Calculated properties

Compound & Space group & Case & Method & Remark & Result & expt. \\
\hline
bare Co(0001) versus amorphous SiO2 with 4.1 OH per nm² & - & initial uptake of tricarbonyl(trimethylenemethane)ruthenium after the inhibitor acetylacetone (enol) (100 Pa; a full layer wherever it stays), precursor at 10 Pa & transition-state theory on rev-vdW-DF2//r2SCAN+rVV10 (no better than guessing on published processes) & this method missed its lab check on sticking probabilities; first steps on ideal surfaces, not a film's selectivity; one patch of a glass that a learned potential made; the limits are for a further step that takes 1 s or no time; the reference surface relaxed to a lower form; the slab has a lower form; this approach missed its lab check on selectivity; uptake on Co(0001) is rough & lower bound on the orders of magnitude by which uptake is faster on Co(0001) than on SiO$_2$ at 250 °C -10.8; lower bound on the orders of magnitude by which uptake is faster on Co(0001) than on SiO$_2$ at 350 °C -9.5; upper end of the range of log10(rate on Co(0001) / rate on SiO$_2$) for uptake at 250 °C -8.4; upper end of the range of log10(rate on Co(0001) / rate on SiO$_2$) for uptake at 350 °C -5.5 & - \\
adsorbate-free Co(0001) & - & Si atom (in H4Si2; bonded to 2 H and Si, and to 3 Co of the surface; one of 2 alike) of reacted Si2H6 (split into H4Si2 (on Co) and 2 × H (on Co)), adsorption density 1.19 nm⁻² & r2SCAN on r2SCAN+rVV10 geometries & other products may be lower & ground-state Bader charge of Si 1.22 e; final-state Bader charge of Si, including the core-hole charge 0.14 e; ΔN$_{Bader}$ of the adsorbate (core-hole state minus ground state, overestimates charge transfer) 1.24 & - \\
amorphous SiOCN with 11 at.% H (Si$_{40}$O$_{40}$N$_{18}$C$_{10}$H$_{14}$ model) & - & reaction Si-C + H2 → Si-H + H-C of one molecule with one Si-C bond, at a single typical bond 1.84 Å long, where the attacked Si has 1 Si–O, 2 Si–N and 1 Si–C bonds and the leaving C has 2 C–H and 2 C–Si bonds, the reacting one at 106°, 113° and 114° to the others & r2SCAN on r2SCAN+rVV10 geometries & the same calculation in r2SCAN+rVV10 missed its lab check on reaction energies; the glass is a bond-switching model & net reaction energy E$_{rxn}$ (reference: molecule in vacuum and empty glass matrix, negative values favorable) 1.73 eV & - \\
the gas-phase reaction Y(C5Me5)3 → Y(C5Me5)2 + C5Me5 & - & - & PBE0-D3(BJ) & not checked against measurements & DH_298 (bond dissociation enthalpy) 201.2 kJ/mol; reaction entropy at 298 K and 1 bar 277 J/(mol K) & - \\
zincblende AlN with 16.7% Cr cation substitution & - & zero external stress, random alloy modelled by one Al$_{40}$Cr$_8$N$_{48}$ SQS & r2SCAN & not checked against measurements & energy relative to the wurtzite phase 26.6 meV per formula unit & - \\
Si (silicon) & - & Cr on a lattice site & DD-RSH-CAM & may be too deep; unreliable, as a larger cell changes the relaxation energy greatly; this method missed its lab check on levels & mean phonon energy E$_{ph}$ for capture of a hole by the -1 charge state 30 meV & - \\
pair of neutral Fe and Ba atoms in vacuum & - & stationary Fe atom bombarded by Ba at the stated lab energy, classical treatment, repulsive wall only, lowest state found & scalar-relativistic r2SCAN & not checked against measurements & S$_n$ at 346 eV 589 eV Å²; S$_n$ at 1038 eV 1150 eV Å²; S$_n$ at 3459 eV 2160 eV Å²; S$_n$ at 10377 eV 3430 eV Å² & - \\
an isolated pair of neutral Cr and Ag atoms & - & lowest electronic state found, spin-unrestricted & scalar-relativistic r2SCAN & - & expectation value of the S² operator with the atoms 0.25 Å apart 1.11; expectation value of the S² operator with the atoms 0.3 Å apart 0.75; expectation value of the S² operator with the atoms 0.35 Å apart 3.75; expectation value of the S² operator with the atoms 0.4 Å apart 3.75; expectation value of the S² operator with the atoms 0.45 Å apart 3.76; expectation value of the S² operator with the atoms 0.5 Å apart 3.76 & - \\
elementary step MoCl$_4$(ads) + H(ads) → MoCl$_3$(ads) + HCl(ads) on tetragonal MoSi$_2$(112) with Si termination & - & - & harmonic transition-state theory on optB88-vdW//rev-vdW-DF2 & the same calculation in rev-vdW-DF2 missed its lab check on barriers; the barrier may be too low, as DFT didn't follow the whole path & log10(k$_f$/s⁻¹) at 200 °C, per site at unit coverages -2.1; log10(k$_f$/s⁻¹) at 300 °C, per site at unit coverages 0.6; log10(k$_f$/s⁻¹) at 400 °C, per site at unit coverages 2.5; base-10 logarithm of the per-site reverse rate constant in s⁻¹ at 300 °C and unit coverages -2.3 & - \\
aqueous cleavage of the Sn-O bond of Sn(OH)3-OSi(OH)3 (a cluster model of a silicate of Sn) by water & - & hydrolysis pathway, in pure water, 3 extra water molecules treated explicitly & ωB97M-V/C-PCM//B3LYP-D4 & this method missed its lab check; the change with temperature is unreliable; rough, as its top isn't a saddle; the metal has fewer neighbors than in many solids, so may react far more easily than its film; the metal may hold too few waters; ωB97M-V's barriers on metals are below measured ones; forms with a further bridge, which can be much lower, were left out & log10 of the Eyring rate constant per bond (s⁻¹) in pure water at 80 °C 5.0; log10 of the Eyring rate constant per bond (s⁻¹) in pure water at 160 °C 6.2 & - \\
Si0.5Ge0.5(100)-(2×1), with one Cl on each dimer atom versus amorphous Al2O3 with 7.2 OH per nm² & - & initial uptake of SiH2Cl2 with no inhibitor, at 10 Pa precursor & transition-state theory on r2SCAN+rVV10 (no better than guessing on published processes) & this method missed its lab check on sticking probabilities; first steps on ideal surfaces, not a film's selectivity; one patch of a glass that a learned potential made; the limits are for a further step that takes 1 s or no time; the slab has a lower form; this approach missed its lab check on selectivity; uptake on Al2O3 may be too high; uptake on Cl-terminated SiGe may be too low & lower bound on the uptake rate ratio of chlorine-terminated SiGe to Al$_2$O$_3$ at 400 °C (in orders of magnitude) -27.0; lower bound on the uptake rate ratio of chlorine-terminated SiGe to Al$_2$O$_3$ at 500 °C (in orders of magnitude) -25.6; lower bound on the uptake rate ratio of chlorine-terminated SiGe to Al$_2$O$_3$ at 600 °C (in orders of magnitude) -24.3; upper bound on log10 of the uptake rate ratio of Cl-terminated SiGe to Al$_2$O$_3$ at 400 °C -13.1; upper bound on log10 of the uptake rate ratio of Cl-terminated SiGe to Al$_2$O$_3$ at 500 °C -11.7; upper bound on log10 of the uptake rate ratio of Cl-terminated SiGe to Al$_2$O$_3$ at 600 °C -10.6 & - \\
amorphous InGaZnO$_4$ cooled from the melt at 270 K/ps & - & Ga atom (neighbours O at 1.80, 1.81 and 1.84 Å; H at 1.70 Å; nearest metal Zn at 3.02 Å; 1.7 Å from the defect) at an O vacancy holding one H (charge -1; as H on metal; the missing O was bonded to 1 In, 1 Ga and 2 Zn; nearest metals Ga at 1.9 Å, Zn at 2.1 Å, In at 2.3 Å, Ga at 2.4 Å and Zn at 2.5 Å) & r2SCAN ΔSCF & not checked against measurements; a learned potential made the glass; metals trap two of the electrons, and in HSE06 such forms are almost never as stable as charge +1; without the cell's charged background, about 0.2 eV higher per unit of positive charge & Ga 2p binding energy relative to the average for gallium in the defect-free film -0.16 eV & - \\
amorphous ternary oxide containing indium and gallium in a mole ratio of 3 to 1 & - & In atom (neighbours O at 2.06, 2.07, 2.11, 2.19 and 2.26 Å; nearest metal Ga at 3.04 Å), defect-free quenched configuration #4 & r2SCAN & not checked against measurements; a learned potential made the glass & initial-state ΔBE(In 1s) vs. the In mean in the defect-free film 0.15 eV & - \\
an extra O atom in amorphous Ta4N5 & - & in one cell, at the most stable site, with nearby atoms Ta 1.96, Ta 2.12, Ta 2.14 Å away, without zero-point energy & RPBE on rescaled r2SCAN geometries & not checked against measurements; a most stable site has a host atom moved to another place, and a lower one may have been missed; a learned potential made the glass & dissolution energy per atom from gaseous triplet O$_2$ at the most stable site -3.71 eV & - \\
H at the (11-24)[1-100] symmetric tilt grain boundary in hcp Ru & - & one solute atom per 0.65 nm² & r2SCAN & only its sign was checked against measurements; the host has moments that may be an artifact & solute-induced change in the work of separation per solute atom in the Rice-Wang model, lowest-energy site on either fracture surface (negative = embrittling) -0.52 eV; change in work of separation per unit area (solute at its most stable site on either fracture surface) -0.13 J m-2 & - \\
β-silicon nitride & - & defect pair of Ge replacing Si and a H interstitial defect, charge -1, atom: N with 1 H at 1.01 Å and 2 Si at 1.69 Å, 1.0 Å from the defect & r2SCAN & - & ground-state Bader charge of N -2.04 e; shift in the QTAIM atomic charge of N from its value in the defect-free crystal 0.29 e & - \\
RhSi grain boundary (MnP structure type, asymmetric, 41°, planes (1 $\bar{1}$ 3)/($\bar{2}$ $\bar{3}$ 4)) & - & - & RPBE & not checked against measurements & grain-boundary energy γ$_{GB}$ 1.14 J m-2 & - \\
substitutional P at a site 1.4 Å below the Mo(100) surface & - & - & r2SCAN+rVV10 on rescaled rev-vdW-DF2 geometries & the same calculation in rev-vdW-DF2 missed its lab check on pure metals & E$_{subst}$ for P replacing Mo, with μ(P) = E(PH$_3$, gas) − (3/2)E(H$_2$, gas) and μ(Mo) = E(solid Mo) per atom -0.21 eV; segregation energy ΔE$_{seg}$ referenced to a like site 4.6 Å beneath the surface (negative values favour this site) -0.55 eV & - \\
wurtzite GaN & P63mc & Si on N's site, net spin 1 μB at charge +2 and 2 μB at charge +1, in a metastable form at charge +1 & HISS & it has rearranged away from the named sites; one charge is never the lowest (negative U); the same atoms are lower as another defect; such barriers missed their lab check, and real ones can be far lower & non-radiative electron-capture barrier by Marcus theory, starting from charge state +2 0.03 eV; nonradiative hole capture barrier in the Marcus approximation, charge state +1 before capture 1.08 eV & - \\
gas-phase dissociative ionization e⁻ + TeH(NEtMe) → Te(NEtMe) + H⁺ + 2 e⁻ & - & - & CCSD(T)//ωB97X-D3(BJ) & not checked against measurements & reaction threshold energy from thermochemistry at 0 K 16.13 eV & - \\
(101) face of alpha-cristobalite SiO$_2$ carrying 4.9 hydroxyls per square nanometre as single silanols & - & O atom (in C6H18HfMgN3O; bonded to Hf and Mg; accepting an H bond from O) of the adsorbed product of the step Mg-O-H* + Hf(NMe2)4 → Mg-O-Hf(NMe2)3* + HNMe2 (earlier: MgCp2 binds at O-H and loses Cp as CpH, then H2O replaces the grafted group's Cp with OH, releasing CpH), adsorption density 0.61 nm⁻² & r2SCAN ΔSCF on r2SCAN+rVV10 geometries & not checked against measurements; the product may have lower forms & shift in O 1s core ionisation energy relative to oxygen attached to 2 H in H$_2$O gas -4.53 eV; O 1s initial-state shift vs. O bound to 2 H in H$_2$O(g) -0.95 eV; final-state term of ΔBE(O 1s) vs. gas-phase H$_2$O (reference O bonded to 2 H) -3.58 eV & - \\
gaseous CHI2 & - & name: diiodomethyl radical & B2GP-PLYP-D3(BJ)//ωB97X-D3(BJ) & - & adiabatic ionisation energy 7.68 eV & - \\
clean platinum (111) surface & - & reaction AcOH → OAc* + H* (by O-H scission; AcOH = acetic acid), lateral cell area: 1.07 nm² & r2SCAN+rVV10 & this method missed its lab check on barriers; its electronic state is in doubt & surface reaction barrier starting from the adsorbed state 0.60 eV; transition-state level, with the zero of energy at the separated reactants -0.28 eV & - \\
formation of solid rhodium from RhCl(CO)2(g) and 1/6 Al(CH3)3(g) with evolution of 1/6 AlCl3(g), 1/2 CH3Cl(g) and 2 CO(g) & - & - & ωB97M-V with measured sublimation enthalpies & this method missed its lab check & reaction enthalpy at 298 K -1.12 eV & - \\
N-transfer step from adsorbed NBN to the Ir(211) surface, NBN* → BN* + N* & - & - & r2SCAN+rVV10//rev-vdW-DF2 & not checked against measurements & ΔE$_{rxn}$ (species adsorbed separately) -1.12 eV & - \\
As on N's site in free-standing monolayer h-BN & - & - & HSE06 & depends on the cell's size; a lower bound, as the guest's own compounds aren't counted; not checked against measurements & B-rich formation energy for charge state q = 0, with arsenic supplied from solid As 2.14 eV; N-rich formation energy for charge state q = 0, with arsenic supplied from solid As 4.81 eV & - \\
V_O filled by one H in amorphous In-Zn-O, In:Zn = 1:3 & - & mean over 3 sites with 4 Zn around the site, Fermi level at the conduction band minimum, against ½O2 and ½H2 & HSE06 & a learned potential made the glass; not checked against measurements & energy required to form the defect in charge state +1 3.06 eV & - \\
second transition state in the aqueous oxidation of the Si-Si bond of SiF3-Si(SiH3)3 (a cluster model of silicon) by HO2⁻ & - & 3 further explicit waters, etchant at 1 mol/L, multistep oxidation; at this point: 2 Si-O bonds form, Si-Si breaks, O-O breaks and 2 H transfers & B3LYP-D4/C-PCM & - & Si–Si_LG distance (LG: leaving group) 2.468 Å; unsigned wavenumber of the imaginary mode 422 cm-1 & - \\
cubic Al (aluminum) & No. 225 & (223) surface plane, off-cut from (111), not reconstructed & r2SCAN+rVV10 on rescaled PBEsol geometries & not checked against measurements & electron work function 4.23 eV & Al (Fm-3m): work function = 4.41 eV \\
product complex for the gas-phase ligand-exchange reaction WF$_6$ + Al(CH$_3$)$_2$Cl → WClF$_5$ + Al(CH$_3$)$_2$F & - & multiplicity: singlet & r2SCAN-D4//ωB97X-D3(BJ) & not checked against measurements & 298 K enthalpy referenced to the isolated reactants -42.9 kJ/mol & - \\
O vacancy near the o-Hf$_{0.5}$Zr$_{0.5}$O$_2$(100)/a-SiO$_2$ interface & - & 5.7 Å into the orthorhombic Hf0.5Zr0.5O2 from interface 2, at a site bonded to 2 Hf + 1 Zr, Fermi level at the VBM of orthorhombic Hf0.5Zr0.5O2, against O2 molecules & HISS & one site in one model; not checked against measurements & formation energy of the 0 charge state 6.82 eV; formation energy of the -1 charge state 12.64 eV; formation energy of the -2 charge state 18.37 eV & - \\
Ta at the coincidence interface of Cu(111) with N-terminated TiN(111) & - & one solute atom per 0.66 nm², matched at 4:3 surface cells, rotated by 30°, TiN strained by -2.4% and -2.4% & r2SCAN & not checked against measurements; an idealized interface, with no sites tried inside the TiN; the two sides sheared, so it depends on the coverage & free-surface segregation energy in copper, solute on the Cu fracture surface, referenced to a bulk substitutional site (negative if bound) 0.00 eV & - \\